{"compound": "Rh(100) with adsorbed CH₂CH(CH)O", "method": "r2SCAN+rVV10//rev-vdW-DF2", "remark": "the same calculation in rev-vdW-DF2 missed its lab check", "formation energy relative to CH₄(g), H₂O(g) and H₂(g) [eV]": 3.14}
{"compound": "O adatom on Ir(211) already carrying 12.8 F atoms/nm²", "system": "surface cell area 1.09 nm²", "method": "r2SCAN+rVV10//rev-vdW-DF2", "remark": "the same calculation in rev-vdW-DF2 missed its lab check on clean surfaces; the layer rearranges into a higher form than its reference, and a lower one may exist", "formation energy ΔEf with respect to gaseous H₂O and H₂ [eV]": 0.98, "ΔE_ads relative to the clean surface (positive = weaker adsorption) [eV]": 1.21}
{"compound": "O-site F in amorphous In-Ga mixed oxide ([In]:[Ga] = 1:5)", "system": "site average, EF at the conduction-band edge, referenced to ½F₂ and ½O₂", "method": "hybrid DFT (HSE06)", "remark": "a learned potential made the glass; not checked against measurements", "formation energy at charge +1 [eV]": -0.21}
{"compound": "OOH adsorbed on (CH₃)₃CN-precovered Mo(110) with 2.9 (CH₃)₃CN per nm²", "system": "surface cell area 1.75 nm²", "method": "optB88-vdW//rev-vdW-DF2", "remark": "the same calculation in rev-vdW-DF2 missed its lab check on clean surfaces; an adsorbed state may be short-lived; only a state on top of the layer, and a chemisorbed one may have been missed", "formation energy ΔEf with respect to gaseous H₂O and H₂ [eV]": 4.41}